| crystal | space group | functional | vibrational free energy (50 K) [meV/atom] | vibrational free energy (100 K) [meV/atom] | vibrational free energy (200 K) [meV/atom] | vibrational free energy (298 K) [meV/atom] | vibrational free energy (600 K) [meV/atom] | vibrational free energy (1000 K) [meV/atom] |
|---|---|---|---|---|---|---|---|---|
| GeSi | P$\bar{3}$m1 | r²SCAN | 48 | 46 | 34 | 12 | -93 | -290 |